DFT results

KCu3Se2 (C2/m) by r²SCAN => elastic constant (C44) 14.6 GPa, elastic constant (C55) 18.1 GPa, elastic constant (C66) 11.7 GPa, elastic constant (C15) -6.6 GPa, elastic constant (C25) 3.5 GPa, elastic constant (C35) 3.8 GPa